We ran r2SCAN on SrAg intermetallic in P4/mmm (remark: doubtful: it includes the strain energy of another functional's geometry) and found that its mixing energy relative to Sr and Ag in the Fm3̄m structure is -248.8 meV atom⁻¹.